RPBE//r2SCAN+rVV10 predicts that the reaction SiH2Cl* → SiH2* + Cl* (decomposition of an adsorbed fragment; the group's Cl moves to a surface Si atom that is three or more bonds from its site, and its Si atom bonds to a surface Si atom that is two bonds from its site) at the two atoms of one dimer (Si-SiH2Cl and Ge-Cl) on otherwise clean Si(001)-2×1 (2.36 nm² cell) (remark: r2SCAN+rVV10 missed its lab check on barriers; a lower path may exist; a state with two lone dangling bonds may have a lower, spin-polarized form) has an activation energy of 0.82 eV and a reverse reaction barrier of 1.08 eV.
rev-vdW-DF2//r2SCAN+rVV10 predicts that the reaction AsH3 → AsH2* + H* (with the H going to the surface's O, opening one of the surface's Si-O bonds) on amorphous SiO2 with 4.1 OH per 100 Å² of surface (1.45 nm² surface unit cell) (remark: r2SCAN+rVV10 missed its lab check on barriers; one patch of a glass that a learned potential made; the slab has a lower form) has an activation energy E_a referenced to the adsorbed state of 2.16 eV and an apparent barrier (transition state vs. separated reactants) of 1.76 eV.
RPBE//r2SCAN+rVV10 gives the etch step (*Si)(*SiH)2SiH + CF2(g) → (*Si)(*SiH)SiH-CF2-*SiH (CF2 inserting into the Si-Si chain bond) on (110) surface of silicon with every outermost atom terminated by a single hydrogen atom (1.25 nm² supercell) (remark: r2SCAN+rVV10 missed its lab check on barriers) a forward barrier from the adsorbed state of 0.58 eV, an E(TS) − E(separated reactants) of 0.66 eV, an activation energy of the reverse reaction of 1.45 eV and an E_a,overall (largest value of later-state energy minus earlier-state energy) of 0.66 eV.
ωB97M-V//r2SCAN+rVV10 predicts that the reaction SiMe3(NMe2) → SiMe3* + NMe2* (SiMe3(NMe2) = (dimethylamino)trimethylsilane) on amorphous Al2O3 bearing 7.2 fluorine atoms per square nanometer (1.11 nm² surface unit cell) (remark: r2SCAN+rVV10 missed its lab check on barriers; one patch of a glass that a learned potential made; the slab has a lower form) has an activation energy E_a referenced to the adsorbed state of 2.13 eV and an apparent barrier (transition state vs. separated reactants) of 0.13 eV.
r2SCAN+rVV10 gives the etch step (*N)2(*NH)SiF + H2O(g) → (*N)2SiF(OH)···*NH2 (H2O adding across the Si-N back bond (to *NH); biaxially strained by +2%) on (0001) surface of β-Si3N4 terminated by NH2 (6.0 nm⁻²) and NH (6.0 nm⁻²) (1.56 nm² supercell) (remark: this method missed its lab check on barriers) a forward barrier from the adsorbed state of 1.55 eV, an E(TS) − E(separated reactants) of 1.10 eV and an activation energy of the reverse reaction of 0.62 eV.